{"formula": "Zr2CSn MAX phase", "case": "(0001)-plane biaxial strain: -0.75%", "xc": "RPBE", "average DOS within approximately ±0.2 eV of the Fermi level [states/eV per atom]": 0.406}
{"formula": "Ir-Pt compound IrPt2", "sg": "#71", "case": "(001) plane strained biaxially by +3%, remaining dimensions unchanged", "xc": "DFT-LDA", "remark": "doubtful: the average over energy may be far from the value at the Fermi level itself, and can even change the other way", "average DOS within approximately ±0.2 eV of the Fermi level [states/eV per atom]": 1.865}
{"formula": "Nb-Mo compound NbMo", "sg": "#65", "xc": "r²SCAN", "average DOS within approximately ±0.2 eV of the Fermi level [states/eV per atom]": 0.611, "Fermi-surface average of vF [10⁵ m/s]": 7.758}
{"formula": "In2NP", "sg": "#187", "xc": "DFT-LDA", "remark": "doubtful", "average DOS within approximately ±0.2 eV of the Fermi level [states/eV per atom]": 0.208}